Compound & Symmetry & Functional & Remark & Energy of mixing from Hf3ZrO8 and Ti3ZrO8 in the P-42m structure [meV/atom] \\
\hline
Hf2TiZrO8 & P-42m & PBE & doubtful: the cell and its end members may not have kept one structure & -30.63 \\
HfTi2ZrO8 & P422 & SevenNet-l3i5 (machine-learned potential) & doubtful: the cell and its end members may not have kept one structure & -39.30 \\